Compound & Symmetry & Case & Theory & Result \\
\hline
CGe2Si5 & I-42m & +2.25% shear strain between [110] and [001] & DFT-HSE06 & ⟨d$_{NN}$⟩ 2.101 angstrom; shortest bond length from C to its first coordination sphere 1.939 angstrom; maximum first-shell bond length around carbon 1.957 angstrom \\
InAl$_{3}$S$_{6}$ & #8 & - & DFT-r2SCAN & calculated band-gap energy 2.8 eV \\
CuHg2ScSe4 & I-4 & - & DFT-HSE06 & atomic volume 27 Å^3/atom \\
Al$_{2}$Ru$_{2}$LaB & #123 & - & DFT-PBEsol & ρ(300 K) 26 μΩ·cm \\